First-principles data

PBE run on ordered SrHf0.5Ti0.5O3 (Fm-3m, no. 225) (remark: doubtful: the cell and its end members may not have kept one structure) finished: energy of mixing ΔE_mix (reference states: SrTiO3 and SrHfO3, both in space group Pm-3m) = 4.329 meV atom⁻¹